Computed values

With PET-OMAD-S (machine-learned potential), we obtain for CdHgSeS [R-3m] (superlattice with 4/4 periodicity) a ΔHf of -0.28 eV/atom. With SevenNet-l3i5 (machine-learned potential), we obtain for Ca4AgAuO6 [C2/m] (superlattice with 2/2 periodicity) a ΔHf of -1.96 eV/atom. Calculations on Pd2AlCu [Pmmm] (superlattice with 3/3 periodicity) with SG4 yield a ΔHf of -0.57 eV/atom. Calculations on Al2SeSBr2 [Pm] with rev-vdW-DF2 yield a ΔHf of -1.18 eV/atom. Calculations on WC2 [R-3m] with r2SCAN meta-GGA yield a ΔHf of 1.07 eV/atom. Calculations on MnZnMo2O8 [P-1] (superlattice with 2/2 periodicity) with DFT (PBEsol) yield a ΔHf of -1.88 eV/atom. Calculations on CsRb3Pt2Sb4 [Amm2] with r2SCAN meta-GGA yield a ΔHf of -0.60 eV/atom. Calculations on YZn2Ga2 [P4/nmm] with DFT (PBEsol) yield a ΔHf of -0.47 eV/atom.